Simulation summary

At the r2SCAN+U level, HgMnO$_3$ [P$\bar{1}$, #2] shows an average QTAIM charge of Hg of 1.10 e, an average QTAIM charge of Mn of 2.00 e and an average QTAIM charge of O of -1.03 e. At the DFT (r2SCAN) level, Ag5BS4 [Pmmn] shows an average QTAIM charge of Ag of 0.38 e, an average QTAIM charge of B of 1.62 e and an average QTAIM charge of S of -0.88 e. According to DFT (r2SCAN), La$_2$IrPt [Amm2, #38] has an average QTAIM charge of La of 1.46 e, an average QTAIM charge of Ir of -1.50 e and an average QTAIM charge of Pt of -1.42 e. At the DFT (r2SCAN) level, Ba$_2$Ca$_7$ [P$\bar{6}$2m, #189] shows an average QTAIM charge of Ba of 0.28 e and an average QTAIM charge of Ca of -0.08 e. At the DFT (r2SCAN) level, La$_6$Au$_2$C [P2$_1$/c, #14] shows an average QTAIM charge of La of 1.07 e, an average QTAIM charge of Au of -2.13 e and an average QTAIM charge of C of -1.99 e. At the r2SCAN+rVV10 level, LaAuSe$_2$ [Pbcm, #57] shows an average QTAIM charge of La of 1.84 e, an average QTAIM charge of Au of -0.17 e and an average QTAIM charge of Se of -0.83 e. At the DFT (r2SCAN) level, Ti6NbIr5 [Cmmm] shows an average QTAIM charge of Ti of 1.45 e, an average QTAIM charge of Nb of -0.08 e and an average QTAIM charge of Ir of -1.73 e. According to DFT (r2SCAN), apatite-type Pb$_5$(PO$_4$)$_3$I has an average QTAIM charge of Pb of 1.48 e, an average QTAIM charge of P of 3.84 e, an average QTAIM charge of O of -1.53 e and an average QTAIM charge of I of -0.54 e. At the DFT (r2SCAN) level, HfTi3Bi2 [C2/m] shows an average QTAIM charge of Hf of 0.87 e, an average QTAIM charge of Ti of 0.59 e and an average QTAIM charge of Bi of -1.31 e. At the r2SCAN+rVV10 level, C14H24Ag2F4O4S4 [P-1] shows an average QTAIM charge of Ag of 0.50 e, an average QTAIM charge of H of 0.07 e, an average QTAIM charge of C of 0.36 e, an average QTAIM charge of O of -1.25 e, an average QTAIM charge of S of 0.02 e and an average QTAIM charge of F of -0.68 e. According to DFT (r2SCAN), Pd$_3$Pt$_2$Ag$_3$ [Immm, #71] has an average QTAIM charge of Pd of -0.05 e, an average QTAIM charge of Pt of -0.20 e and an average QTAIM charge of Ag of 0.18 e. According to r2SCAN+rVV10, KAmSiS$_4$ [P2$_1$, #4] has an average QTAIM charge of K of 0.85 e, an average QTAIM charge of Am of 1.81 e, an average QTAIM charge of Si of 2.71 e and an average QTAIM charge of S of -1.34 e. According to r2SCAN+rVV10, As$_2$Se [P$\bar{3}$m1, #164] has an average QTAIM charge of As of 0.21 e and an average QTAIM charge of Se of -0.42 e. At the r2SCAN+U level, TlPbNpBr$_6$ [P$\bar{3}$1c, #163] shows an average QTAIM charge of Tl of 0.75 e, an average QTAIM charge of Pb of 1.23 e, an average QTAIM charge of Np of 2.00 e and an average QTAIM charge of Br of -0.66 e. At the DFT (r2SCAN) level, Zr$_6$CO [R32, #155] shows an average QTAIM charge of Zr of 0.65 e, an average QTAIM charge of C of -2.36 e and an average QTAIM charge of O of -1.51 e. At the r2SCAN+U level, K2ZnNiF6 [Fm-3m] shows an average QTAIM charge of K of 0.90 e, an average QTAIM charge of Zn of 1.52 e, an average QTAIM charge of Ni of 1.49 e and an average QTAIM charge of F of -0.80 e. According to DFT (r2SCAN), RbLuCuS$_3$ [Cmcm, #63] has an average QTAIM charge of Rb of 0.84 e, an average QTAIM charge of Lu of 1.97 e, an average QTAIM charge of Cu of 0.58 e and an average QTAIM charge of S of -1.13 e. At the r2SCAN+rVV10 level, K$_2$MgHfTe$_4$ [P2/m, #10] shows an average QTAIM charge of K of 0.78 e, an average QTAIM charge of Mg of 1.64 e, an average QTAIM charge of Hf of 1.92 e and an average QTAIM charge of Te of -1.28 e. At the r2SCAN+rVV10 level, C$_{34}$H$_{22}$N$_6$O$_{14}$Zn$_4$ [P$\bar{1}$, #2] shows an average QTAIM charge of Zn of 1.39 e, an average QTAIM charge of C of 0.43 e, an average QTAIM charge of O of -1.27 e, an average QTAIM charge of N of -1.00 e and an average QTAIM charge of H of 0.16 e. According to DFT (r2SCAN), Ti$_6$C$_4$As [Cmcm, #63] has an average QTAIM charge of Ti of 1.57 e, an average QTAIM charge of C of -1.95 e and an average QTAIM charge of As of -1.60 e. According to DFT (r2SCAN), K$_3$Na$_2$NpO$_6$ [C2/m, #12] has an average QTAIM charge of K of 0.82 e, an average QTAIM charge of Na of 0.88 e, an average QTAIM charge of Np of 2.86 e and an average QTAIM charge of O of -1.18 e. According to DFT (r2SCAN), TiTaPt$_6$ [P4/mmm, #123] has an average QTAIM charge of Ti of 1.65 e, an average QTAIM charge of Ta of 1.83 e and an average QTAIM charge of Pt of -0.58 e. According to DFT (r2SCAN), Ag$_4$Ga [Fdd2, #43] has an average QTAIM charge of Ag of -0.07 e and an average QTAIM charge of Ga of 0.29 e. According to r2SCAN+U, KCoO$_2$ [I$\bar{4}$2d, #122] has an average QTAIM charge of K of 0.84 e, an average QTAIM charge of Co of 1.60 e and an average QTAIM charge of O of -1.22 e.